First-principles data

Within HSE06-D3(BJ)//r2SCAN+rVV10 with a CCSD(T) cluster correction, the reaction O-AlMe(OH)* + H2O → O-Al(OH)2* + CH4 (co-reactant's ligand exchange; following O-H* + AlMe3 → O-AlMe2* + CH4 and then O-AlMe2* + H2O → O-AlMe(OH)* + CH4; the grafted Al is bonded to one O and one OH of the surface) on α-cristobalite SiO₂(101) at a hydroxyl coverage of 4.9 nm⁻² (one OH per silanol Si) (1.63 nm² supercell) (remark: r2SCAN+rVV10 missed its lab check on barriers) is found to have an activation energy E_a measured from the adsorbed state of 1.54 eV, a TS energy relative to isolated reactants of 0.51 eV and a reverse activation barrier E_a,r with respect to the adsorbed products of 2.06 eV.

Within r2SCAN+rVV10, the reaction N-H* + Al(OiPr)3 → N-Al(OiPr)2* + iPrOH (first ligand exchange) on β-phase Si₃N₄(0001) at coverages of 6.0 NH₂ nm⁻² and 6.0 NH nm⁻² (1.50 nm² supercell) (remark: this method missed its lab check on barriers) is found to have an activation energy E_a measured from the adsorbed state of 1.16 eV, a TS energy relative to isolated reactants of -1.22 eV and a reverse activation barrier E_a,r with respect to the adsorbed products of 0.38 eV.